Calculated properties

| Crystal | Symmetry | Theory | Result |
|---|---|---|---|
| rhombohedral WZn2MgO6 | R3 | r2SCAN | mean Bader basin volume V_Bader of Mg 4.7 Å³; mean Bader basin volume V_Bader of Zn 9.4 Å³; mean Bader basin volume V_Bader of W 8.6 Å³; mean Bader basin volume V_Bader of O 12.4 Å³ |
| orthorhombic BeHBr | Cmc21 | r2SCAN+rVV10 | mean Bader basin volume V_Bader of Be 2.0 Å³; mean Bader basin volume V_Bader of H 10.6 Å³; mean Bader basin volume V_Bader of Br 36.3 Å³ |
| orthorhombic InTi4 | Immm | r2SCAN | mean Bader basin volume V_Bader of Ti 16.2 Å³; mean Bader basin volume V_Bader of In 26.4 Å³ |
| cubic Rh3GdC | Pm-3m | r2SCAN | mean Bader basin volume V_Bader of Gd 14.9 Å³; mean Bader basin volume V_Bader of Rh 16.5 Å³; mean Bader basin volume V_Bader of C 7.8 Å³ |
| Au7Zn2Al2 | Imm2 | r2SCAN | mean Bader basin volume V_Bader of Au 20.9 Å³; mean Bader basin volume V_Bader of Zn 11.6 Å³; mean Bader basin volume V_Bader of Al 6.5 Å³ |
| monoclinic ReEuN3 | C2/c | r2SCAN | mean Bader basin volume V_Bader of Eu 17.5 Å³; mean Bader basin volume V_Bader of Re 13.3 Å³; mean Bader basin volume V_Bader of N 16.1 Å³ |
| tetragonal UCs4S5 | I4 | r2SCAN+rVV10 | mean Bader basin volume V_Bader of Cs 39.0 Å³; mean Bader basin volume V_Bader of U 20.0 Å³; mean Bader basin volume V_Bader of S 36.2 Å³ |
| Cs2Rb3LiI6 | C2/m | r2SCAN+rVV10 | mean Bader basin volume V_Bader of Cs 40.7 Å³; mean Bader basin volume V_Bader of Rb 31.4 Å³; mean Bader basin volume V_Bader of Li 5.3 Å³; mean Bader basin volume V_Bader of I 63.0 Å³ |
| C16H39NaO6Si3 | R3 | r2SCAN+rVV10 | mean Bader basin volume V_Bader of Na 8.4 Å³; mean Bader basin volume V_Bader of H 7.1 Å³; mean Bader basin volume V_Bader of Si 4.1 Å³; mean Bader basin volume V_Bader of C 10.8 Å³; mean Bader basin volume V_Bader of O 14.4 Å³ |
| orthorhombic Cs2SbAs2 | Fmmm | r2SCAN+rVV10 | mean Bader basin volume V_Bader of Cs 41.6 Å³; mean Bader basin volume V_Bader of Sb 45.8 Å³; mean Bader basin volume V_Bader of As 38.2 Å³ |
| tetragonal Ga2MgY2 | P4/mbm | r2SCAN | mean Bader basin volume V_Bader of Y 18.1 Å³; mean Bader basin volume V_Bader of Mg 13.4 Å³; mean Bader basin volume V_Bader of Ga 33.6 Å³ |
| orthorhombic MoO2F2 | Cmcm | r2SCAN+rVV10 | mean Bader basin volume V_Bader of Mo 8.8 Å³; mean Bader basin volume V_Bader of O 13.8 Å³; mean Bader basin volume V_Bader of F 13.4 Å³ |
| cubic MoN | Pm-3m | r2SCAN | mean Bader basin volume V_Bader of Mo 12.2 Å³; mean Bader basin volume V_Bader of N 10.7 Å³ |
| tetragonal ThOTe | P4/nmm | r2SCAN | mean Bader basin volume V_Bader of Th 19.9 Å³; mean Bader basin volume V_Bader of O 12.1 Å³; mean Bader basin volume V_Bader of Te 41.3 Å³ |
| Y2Te3 | C2/m | r2SCAN+rVV10 | mean Bader basin volume V_Bader of Y 16.3 Å³; mean Bader basin volume V_Bader of Te 46.6 Å³ |
| tetragonal Sc2Ba3O6 | I4/mmm | r2SCAN | mean Bader basin volume V_Bader of Ba 23.9 Å³; mean Bader basin volume V_Bader of Sc 9.5 Å³; mean Bader basin volume V_Bader of O 15.6 Å³ |
| monoclinic C14H15N3OS | P21 | r2SCAN+rVV10 | mean Bader basin volume V_Bader of C 9.7 Å³; mean Bader basin volume V_Bader of H 6.1 Å³; mean Bader basin volume V_Bader of O 17.7 Å³; mean Bader basin volume V_Bader of N 12.2 Å³; mean Bader basin volume V_Bader of S 24.9 Å³ |
| triclinic WZn2CuO6 | P1 | r2SCAN+U | mean Bader basin volume V_Bader of Cu 9.8 Å³; mean Bader basin volume V_Bader of Zn 9.5 Å³; mean Bader basin volume V_Bader of W 8.6 Å³; mean Bader basin volume V_Bader of O 12.0 Å³ |
| trigonal Zn2Cu2La3As4 | P-3m1 | r2SCAN | mean Bader basin volume V_Bader of La 23.0 Å³; mean Bader basin volume V_Bader of Cu 16.8 Å³; mean Bader basin volume V_Bader of Zn 15.1 Å³; mean Bader basin volume V_Bader of As 26.2 Å³ |
| tetragonal Ta4S9Br8 | I4mm | r2SCAN+rVV10 | mean Bader basin volume V_Bader of Ta 11.9 Å³; mean Bader basin volume V_Bader of S 24.7 Å³; mean Bader basin volume V_Bader of Br 36.8 Å³ |
| rhombohedral RbH3 | R3m | r2SCAN | mean Bader basin volume V_Bader of Rb 30.8 Å³; mean Bader basin volume V_Bader of H 12.5 Å³ |
| hexagonal PtLa2Te | P63/mmc | r2SCAN+rVV10 | mean Bader basin volume V_Bader of La 23.3 Å³; mean Bader basin volume V_Bader of Pt 34.7 Å³; mean Bader basin volume V_Bader of Te 42.3 Å³ |
| tetragonal Al2VTi | P4/mmm | r2SCAN | mean Bader basin volume V_Bader of Ti 12.8 Å³; mean Bader basin volume V_Bader of V 14.1 Å³; mean Bader basin volume V_Bader of Al 17.3 Å³ |
| tetragonal FeCoMg30O32 | P4/mmm | r2SCAN+U | mean Bader basin volume V_Bader of Mg 4.5 Å³; mean Bader basin volume V_Bader of Co 8.9 Å³; mean Bader basin volume V_Bader of Fe 9.0 Å³; mean Bader basin volume V_Bader of O 13.9 Å³ |